First-principles data

crystal	symmetry	system	method	result
aluminum telluride	R3	neutral Te vacancy (V_Te) (site 3 of 4), 30-atom cell	r²SCAN	theoretical occupied-unoccupied gap 0.174 eV
HfTiZr2Si4O16	C2	neutral Si vacancy (site 1 of 3), 24-atom cell	PBE0	theoretical occupied-unoccupied gap 3.167 eV; total spin magnetic moment of the cell 4 μB; highest spin magnetic moment among all atomic sites 0.750 μB